gas-phase reaction ReBr(CO)5 → ReBr(CO)4 + CO
functional: a collision-limit estimate on ωB97M(2)//PBE0-D3(BJ)
remark: not checked against measurements
log₁₀ of the upper-bound high-pressure-limit rate coefficient in s⁻¹ at 200 °C: 3.5
log₁₀ of the upper-bound high-pressure-limit rate coefficient in s⁻¹ at 300 °C: 6.1
log₁₀ of the upper-bound high-pressure-limit rate coefficient in s⁻¹ at 400 °C: 7.9

gas-phase reaction [In(NEt2)]2 → 2 In(NEt2)
functional: a collision-limit estimate on ωB97M-V//PBE0-D3(BJ)
remark: not checked against measurements
log₁₀ of the upper-bound high-pressure-limit rate coefficient in s⁻¹ at 200 °C: 6.7
log₁₀ of the upper-bound high-pressure-limit rate coefficient in s⁻¹ at 300 °C: 8.8
log₁₀ of the upper-bound high-pressure-limit rate coefficient in s⁻¹ at 400 °C: 10.3

gas-phase reaction TiCpCl3 → TiCpCl2 + Cl
functional: a collision-limit estimate on PBE0-D3(BJ)
remark: not checked against measurements
log₁₀ of the upper-bound high-pressure-limit rate coefficient in s⁻¹ at 200 °C: -19.7
log₁₀ of the upper-bound high-pressure-limit rate coefficient in s⁻¹ at 300 °C: -13.1
log₁₀ of the upper-bound high-pressure-limit rate coefficient in s⁻¹ at 400 °C: -8.5

gas-phase reaction SiF3(NEt2) → SiF2(NEt2) + F
functional: a collision-limit estimate on r²SCAN-D4//PBE0-D3(BJ)
remark: not checked against measurements
log₁₀ of the upper-bound high-pressure-limit rate coefficient in s⁻¹ at 200 °C: -55.2
log₁₀ of the upper-bound high-pressure-limit rate coefficient in s⁻¹ at 300 °C: -42.5
log₁₀ of the upper-bound high-pressure-limit rate coefficient in s⁻¹ at 400 °C: -33.6